HSE06 run on cadmium-doped Hf₀.₅Zr₀.₅O₂ in the polar Pca2_1 phase, Cd on 9.38% of cation sites with compensating V_O on 4.69% of O sites, unstressed, one Zr₁₅Hf₁₄Cd₃O₆₁ special quasi-random structure, single-domain, long axis labelled 1, positive 3 along the polarization relative to the fluorite parent phase (remark: not checked against measurements; the polar phase is strongly distorted; a more distorted form of the stress-free polar phase is lower) finished: C44 = 61 GPa, C55 = 39 GPa, C66 = 68 GPa
r2SCAN run on monoclinic HfO₂, C-F pair (CO–FO), minimum-energy configuration at every charge state (remark: its two charges lie on unlike sites or axes; not checked against measurements) finished: trap level Et − Ev (+2/−1) = 1.96 eV, pressure derivative of the (+2/-1) level position above the valence-band maximum = 13 meV/GPa, pressure coefficient of the depth of the (+2/-1) charge transition level below the conduction band edge = -7 meV/GPa
a mean-field microkinetic model on r²SCAN+rVV10//rev-vdW-DF2 (worse than guessing on published processes) run on thermal ALD of Ru on Ru(0001) using RuCl₄ and B₂H₆, doses: 10 Pa for 2 s then 100 Pa for 10 s, with 5 s purges (remark: this model missed its lab check; the precursor may be bound too weakly, as this method favours another spin; self-limited growth) finished: net growth per cycle of ruthenium at a deposition temperature of 300 °C = 17 atoms/nm²
ωB97M(2)//PBE0-D3(BJ) run on gas-phase reaction SiH3(iPr-amd) → SiH3 + iPr-amd, iPr-amd: N,N'-diisopropylacetamidinato (remark: not checked against measurements) finished: BDE at 298 K = 386.5 kJ mol⁻¹
ωB97M-V//PBE0-D3(BJ) run on the gas-phase reaction Co(Me-amd)3 + H2O → Co(OH)(Me-amd)2 + HMe-amd, Me-amd: N,N'-dimethylacetamidinato (remark: not checked against measurements) finished: reaction enthalpy at 298 K = 76.8 kJ mol⁻¹, Gibbs free energy of reaction at 298 K and 1 bar = 60 kJ mol⁻¹, Gibbs free energy of reaction at 500 K and 1 bar = 46 kJ mol⁻¹, Gibbs free energy of reaction at 700 K and 1 bar = 31 kJ mol⁻¹
r2SCAN run on interstitial hydrogen in a stack of amorphous HfO₂ sandwiched between Pt(111) electrodes, 1.9 Å from the outermost electrode layer at interface 1, areal density 9.9×10¹³ cm⁻² (remark: one site in one model) finished: change in the electrode's Bader electron count caused by the defect = 0.45, shortest bond distance from the H atom, to a neighboring O = 0.990 Å, atoms-in-molecules (AIM) net charge on the hydrogen atom = 0.56 e
BEEF-vdW + harmonic transition-state theory on rescaled rev-vdW-DF2 geometries and vibrations run on diffusion of subsurface N toward the Rh(111) surface, N coverage 10.6 atoms/nm² (6 per cell), most weakly bound atom moving from its most stable subsurface site (depth ≤ 2.15 Å) to its most stable surface site, the rest staying adsorbed (remark: not checked against measurements; the saddle leads to a state with a displaced host atom) finished: base-10 logarithm of the rate constant in s⁻¹ at 200 °C = 1.8, base-10 logarithm of the rate constant in s⁻¹ at 300 °C = 3.8, base-10 logarithm of the rate constant in s⁻¹ at 400 °C = 5.2
B3LYP-D4/C-PCM with no outer waters run on [In(CH₃S)(H₂O)₅]²⁺ complex in water, distorted octahedral, singlet, ligand bound by 1 thiol S; ligand, in any protonation state: methanethiolate finished: highest harmonic vibrational frequency = 3804 cm⁻¹